Within r2SCAN, Ta₇Mn₃O₂₀ (space group Cmmm) is found to have a bulk modulus B0 of 201 GPa.
Within r2SCAN+rVV10, MgLiNaSiTe₄ (space group Pc) is found to have a bulk modulus B0 of 25 GPa.
Within r2SCAN+rVV10, Zn₂₁K₂Se₂₂ (space group P4̄m2) is found to have a bulk modulus B0 of 61 GPa.
La2Pd6Si (space group R-3m) was studied in r2SCAN, where its bulk modulus B0 equals 124 GPa.